Computed values

P-6m2 WN(0001) on Fm-3m Cu(111), fit 2 was studied in r²SCAN+rVV10, where its ideal work of separation (W$_{sep}$) equals 4.71 J m⁻², its minimum distance across the interface d$_{min}$ equals 2.46 Å and its contact potential equals 0.348 eV. Within r²SCAN+rVV10, a bilayer with SnSb$_{2}$Te$_{4}$ on top of PtSeTe is found to have an E$_{bind}$ of 15.0 meV/Å², an interlayer distance of 3.64 Å and a dipole-induced potential step at the interface of 0.0569 eV.